Crystal  Space group  Case  Theory  Heat of formation [eV/atom]
TlGaTe2  I4/mcm  -  r2SCAN meta-GGA  -0.46
stoiberite (Cu5V2O10)  -  -  r2SCAN+U+rVV10  -1.43
Hf3Si2  P4/mbm  -  revTPSS  -0.92
CaAg4Ga2  I4/mmm  -  r2SCAN meta-GGA  -0.16
AcIr2  Fd-3m  -  r2SCAN meta-GGA  -0.62
Hf2Ni3Ga5  Cmc2_1  -  r2SCAN meta-GGA  -0.53
Fe6GaAl5  Cmmm  -  r2SCAN meta-GGA  -0.23
HfTe5  Cmcm  -  optB86b-vdW  -0.42
Sr2MgWO6  I4/m  -  r2SCAN meta-GGA  -3.02
Pb3SiTe4  Pm-3m  -  r2SCAN+rVV10  -0.22
LaNiO2(O2)  P21/c  -  r2SCAN meta-GGA  -1.94
Mn3Fe5  Cmmm  -  r2SCAN meta-GGA  0.08
ZrNb3C4  R-3m  -  r2SCAN meta-GGA  -0.74
Fe5Ga3Ge2  P4/mmm  NM calculation  r2SCAN meta-GGA  0.23
RaSi  Cmcm  -  r2SCAN meta-GGA  -0.35
SrCaMgAs2  Cmc2_1  -  r2SCAN+rVV10  -1.30